## gamma-InSe [R3m], sheet, 2 layers
PBE+D3(BJ) results
VBM depth below vacuum: 5.64 eV

## ordered Sn$_{0.5}$Ge$_{0.25}$Si$_{0.25}$(11$\bar{2}$0) [R3m, No. 160], 8.7 Å layer with hydrogen surface passivation
PBEsol results
VBM depth below vacuum: 4.55 eV

## Mg$_6$SiSnGe(100) [Imm2, No. 44], film thickness 9.2 Å
PBE results
VBM depth below vacuum: 3.78 eV

## ordered Ga$_{0.5}$Al$_{0.5}$P(11$\bar{2}$0) [P3m1, No. 156], film thickness 7.8 Å
PBE results
VBM depth below vacuum: 5.70 eV